DFT results

D024 Pt3Zr (space group P6_3/mmc), r2SCAN structure / r2SCAN + spin-orbit coupling / average Fermi velocity: 5.12 ×10⁵ m/s
(001) SnF4 surface, ligand transfer F* + TiCl4 → Cl* + TiFCl3, which hands Cl to a top Sn atom (originally bonded to 6 F), 1.65 nm² cell / transition-state theory on HSE06-D3(BJ)//r2SCAN+rVV10 (remark: r2SCAN+rVV10 missed its lab check on barriers) / log10 of the rate per empty site in s⁻¹ for gas-phase reactant at 1 Torr crossing the barrier at 150 °C: -0.1 / log10 of the rate per empty site in s⁻¹ for gas-phase reactant at 1 Torr crossing the barrier at 250 °C: 0.0 / log10 of the rate per empty site in s⁻¹ for gas-phase reactant at 1 Torr crossing the barrier at 350 °C: 0.1 / log10 of the kinetic constant in s⁻¹ for the adsorbed molecule passing over the barrier at 150 °C: 7.5 / log10 of the kinetic constant in s⁻¹ for the adsorbed molecule passing over the barrier at 250 °C: 8.3 / log10 of the kinetic constant in s⁻¹ for the adsorbed molecule passing over the barrier at 350 °C: 8.8